PBEsol ΔSCF on r²SCAN+rVV10 geometries run on non-crystalline SiO2 carrying 4.1 OH per nm² of surface, C atom (in C2H6HfO2; bonded to 3 H and O; 0.9 Å above the adsorbate-free surface's top heavy atom) of the adsorbed product of the step O-H* + O-Hf(OMe)3* → (O)2Hf(OMe)2* + MeOH (earlier: Hf(OMe)4 monomer binds at O-H and loses OMe as MeOH), surface concentration Γ = 0.69 nm⁻² (remark: not checked against measurements; one small patch, and a learned potential made the glass; the surface is metastable, as it has a lower form; the product may have lower forms) finished: core-level C 1s binding-energy shift (relative to C bonded to 3 H and O in gaseous Hf(OMe)4) = 0.56 eV